Calculated properties

compound & space group & case & theory & remark & binding energy to the dislocation (positive if they attract, charge +1) [eV] \\
\hline
Si & Fd-3m & Sb substituting for Si at the Lomer dislocation, Burgers vector 1/2⟨110⟩, line along ⟨110⟩, glide plane (001), core structure: 5/7 ring, one defect per 15.4 Å of line & r2SCAN & this method missed its lab check; the crystal between the cell's cores is strongly sheared & 0.60 \\